Task: estimate the PBEsol result for In substituting for Ge in Mn6Ge2P [P-62m] (1 in 6).
Answer: lattice constant a 6.449 Å, lattice constant c 3.034 Å, mean distance from the doped site to its 9 nearest neighbours 2.600 Å and change in volume per atom 2.070 %

Q: What does r2SCAN give for Ag2GeSiS4 [Pmn21, No. 31]?
A: The lattice constant a is 8.778 Å, the lattice constant b is 6.500 Å, the lattice constant c is 6.088 Å, the density is 4.251 g/cm³, the mean distance to the nearest neighbour is 2.264 Å and the shortest distance between two atoms is 2.109 Å.